| formula | symmetry | method | result |
|---|---|---|---|
| monoclinic Ba6IrGa | Pm, monoclinic | DFT-r2SCAN | E_f -0.2 eV per atom |
| orthorhombic CuMnNp2O8 | Cmmm, orthorhombic | DFT-r2SCAN | calculated band gap with SOC 0.00 eV |
| tetragonal MgZr2Ru5B2 | P4/mbm, tetragonal | DFT-r2SCAN | DOS(E_F) 0.76 per eV per atom |
| monoclinic BaAu4 | C2/m, monoclinic | DFT-r2SCAN | ε_2^inter(3 eV) 7.1; ε_2^inter(5 eV) 5.6 |
| Y3NiGa2Al3 | P-62m | DFT-r2SCAN | number of electrons in occupied 4p states per Ga atom 2.4; occupied Ga 4p band center relative to the Fermi level -2.26 eV; number of electrons in occupied 3p states per Al atom 2.3; occupied Al 3p band center relative to the Fermi level -3.06 eV |
| monoclinic K2CePa2Se6 | C2/m, monoclinic | r2SCAN+rVV10 | saturation magnetization 0.13 T; degree of spin polarisation at the Fermi energy 100 % |
| monoclinic MnPt8Al2 | C2/m, monoclinic | DFT-r2SCAN | E_f -0.6 eV per atom |
| triclinic Li2Ca2Si5O13 | P-1, triclinic | r2SCAN+SOC | energy separation of the spin-split valence bands 0.00 meV; spin-splitting parameter α of the valence band 0.00 eV Å; SOC-induced conduction-band spin splitting 0.00 meV; conduction-band spin-splitting constant α 0.00 eV Å |
| tetragonal Ta5GaGe2 | I4/mcm, tetragonal | DFT-r2SCAN | mean imaginary dielectric constant ε₂ due to interband transitions at wavelengths of 800 to 2500 nm 42 |
| Co5Pd | C2/m | DFT-r2SCAN | bulk modulus 198 GPa |
| monoclinic Ba2CdSbP | P21/m, monoclinic | r2SCAN+rVV10 shifted to the HSE06 gap | refractive index in the long-wavelength limit 3.04; ε_inf 9.23; index of refraction n for 589 nm light 3.90; birefringence Δn at long wavelengths 0.461; birefringence (λ = 589 nm) 0.687; direct absorption edge (α = 1 μm⁻¹) 1.50 eV |
| orthorhombic ZnBeSe2 | Pmc21, orthorhombic | DFT-r2SCAN | splitting of the top two valence bands 0.07 eV |
| trigonal Sr3ScV2O9 | P-3m1, trigonal | r2SCAN+U | local magnetic moment on V 0.45 μB |
| tetragonal Au2Zn2Sb | I4/mmm, tetragonal | DFT-r2SCAN | number of electrons in occupied 5d states per Au atom 9.7; occupied Au 5d band center relative to the Fermi level -5.02 eV; number of electrons in occupied 3d states per Zn atom 10; occupied Zn 3d band center relative to the Fermi level -7.65 eV; number of electrons in occupied 5s states per Sb atom 1.9; occupied Sb 5s band center relative to the Fermi level -9.11 eV |
| cubic Mg2NiCu | Fm-3m, cubic | DFT-r2SCAN | C11 110 GPa; C12 76.2 GPa; C44 72.5 GPa |
| orthorhombic Mg5Ag2 | Ibam, orthorhombic | DFT-r2SCAN | cell volume per atom 20 Å3/atom |